Calculated properties

We ran r²SCAN on Pb substituting for In in Ba3InO [R-3m] (1 in 7) and found that its density of states within about 0.4 eV of the Fermi level is 0.693 states/eV per atom.

We ran r²SCAN on a neutral Au-on-Ga antisite in Ba5Au2Ga [I4/mcm] (32-atom cell) and found that its density of states within about 0.4 eV of the Fermi level is 0.965 states/eV per atom.

When ordered Cd0.5Zn0.5S0.25Te0.75 [Pm] is calculated with HSE12s, the theoretical widest gap near the Fermi level is 1.697 eV and the theoretical gap between filled and empty levels is 1.697 eV.

When GaCuTeS [Cc] is calculated with GGA-PBEsol, the median energy of the optical transitions is 3.547 eV and the energy of mixing from CuGaTe2 and CuGaS2 in the I-42d structure is 32.91 meV/atom.

We ran GGA-PBEsol on a 2D sheet of Mo2WS5Te [Cm] (2-layer) (remark: doubtful) and found that its ionization potential is 4.49 eV.

We ran GGA-PBEsol on Ga2GeS [I-42d] and found that its shear modulus (Hill average) is 33.65 GPa, its Young's modulus (Hill average) is 85.92 GPa, its elastic constant C11 is 92.20 GPa, its elastic constant C12 is 52.41 GPa and its elastic constant C13 is 47.81 GPa.

We ran GGA-PBEsol on Zn substituting for Mn (next to 4 Co and 4 Mn) in Mn2CoAl [F-43m] (1 in 16) (remark: doubtful) and found that its net spin moment of the cell is 11 μB and its largest spin moment on one atom is 2.433 μB.

When a 2D sheet of VMg2I6 [P-31m] (1L) is calculated with r²SCAN (remark: doubtful: it includes the strain energy of another functional's geometry), the formation energy is -1.25 eV/atom.

We ran GGA-PBEsol on the (001) face of InPd [P213] (film 5.2 angstroms in thickness) and found that its work function is 4.49 eV.

We ran PET-MAD-S 1.6 (machine-learned potential) on RbClF6 [R-3] and found that its volume is 15.1 Å³/atom.

We ran GGA-PBEsol on the (001) face of TcKO3 [P21/m] (film 13.0 angstroms in thickness) and found that its electron affinity is 2.61 eV.

When Al3CuMg3Ge2 [P-62m] is calculated with PBEsol+D3(BJ), the elastic constant C33 is 156.1 GPa, the elastic constant C44 is 45.30 GPa, the Poisson's ratio (Hill average) is 0.247, the longitudinal speed of sound in a polycrystal is 6.069 km/s, the transverse speed of sound in a polycrystal is 3.517 km/s and the elastic Debye temperature is 456.3 K.